First-principles data

- ZnIn2CrF6 (space group I4/mmm, tetragonal): HSE06 hybrid DFT high-frequency dielectric constant 3.51, refractive index n 1.87, birefringence Δn 0.033, reflectance in the transparent region below the gap 0.092, electronic polarizability volume 16.0 Å³ per formula unit
- MgB9N (space group R-3m, rhombohedral): HSE06 hybrid DFT high-frequency dielectric constant 6.63, refractive index n 2.58, birefringence Δn 0.085, reflectance in the transparent region below the gap 0.194, electronic polarizability volume 13.5 Å³ per formula unit